Computed values

Task: estimate the LDA result for La2Ti3AuSi4 [P-4m2, No. 115] (fixed La2Mn3AuSi4 cell) (remark: doubtful).
Answer: density of states within about 0.2 eV of the Fermi level 0.804 states/eV per atom

Q: What does PBEsol give for SrFeSnBi [I4/mmm, No. 139]?
A: The density of states within about 0.2 eV of the Fermi level is 1.066 states/eV per atom and the largest spin moment on one atom is 2.265 μB.

Task: estimate the LAK result for SrHfP2 [R-3m].
Answer: density of states within about 0.2 eV of the Fermi level 0.077 states/eV per atom

Task: estimate the PBE result for Ag6GaBi [Pmm2, No. 25] (under biaxial strain of -0.75% in the (001) plane).
Answer: density of states within about 0.2 eV of the Fermi level 0.303 states/eV per atom and mean in-plane stress, positive in tension -0.664 GPa

Q: What does PBE give for CoIr2Si6 [P-3m1, No. 164]?
A: The density of states within about 0.2 eV of the Fermi level is 0.336 states/eV per atom.

Task: estimate the LDA result for MoTaS2Se2 [P-6m2, No. 187] (+4.5% shear, axes [11-20] and [1-100]).
Answer: density of states within about 0.2 eV of the Fermi level 0.444 states/eV per atom

Q: What does PBEsol give for Fe3RhN [Pm-3m, No. 221]?
A: The density of states within about 0.2 eV of the Fermi level is 1.047 states/eV per atom, the spin polarisation near the Fermi level is -18.46 % and the largest spin moment on one atom is 2.414 μB.

Task: estimate the PBEsol result for Zr3Ga2 [P4/mbm, No. 127] (fixed Nb3Ga2 cell).
Answer: density of states within about 0.2 eV of the Fermi level 0.924 states/eV per atom